We ran r2SCAN on O5TiW (space group Pmn21) (+2.4% biaxial strain parallel to (001)) and found that its strain energy is 11.20 meV atom⁻¹ and its average in-plane stress (tensile positive) is 5.594 GPa.

We ran PBE on Cu4KSe3 (space group P4/mmm) and found that its formation energy is -0.35 eV per atom.

When AgCl2Cu (space group R-3m) is calculated with PET-MAD-S 1.6 (machine-learned potential), the volume is 18.6 Å3/atom.

When ordered VSe0.5S0.5 (space group C2/m) is calculated with PBEsol, the cell length a is 13.48 angstrom, the cell length b is 3.212 angstrom, the lattice parameter c is 5.700 angstrom, the D_calc is 6.301 g/cc, the mean distance to the closest neighbouring atom is 2.357 angstrom and the β (conventional cell) is 114.5 degrees.

We ran HSE06@PBE on lithium iridate (Li2IrO3) (space group C2/m) (uniaxial [001] strain of +2%) and found that its magnetization M is 0.17 μB per atom.

When GeSb4SnTe8 (space group Cm) (-1.5% biaxial strain parallel to (100), zero out-of-plane strain) is calculated with PET-OMAD-S+D3(BJ) (machine-learned potential), the strain energy is 4.158 meV atom⁻¹ and the average in-plane stress (tensile positive) is -1.596 GPa.

We ran GW (G₀W₀@PBEsol) on Li2O2Pd (space group Immm) (uniaxial [010] strain of -0.75%) and found that its theoretical smallest direct gap is 3.424 eV.

We ran PBE on Fe2Mn (space group Fmmm) (-1.5% biaxial strain parallel to (001)) and found that its magnetization M is 1.74 μB per atom.